DFT results

According to PBEsol, trigonal MoAlSi (P3_212) has a D(E) averaged from about 0.2 eV below to about 0.2 eV above EF of 0.514 states/eV per atom.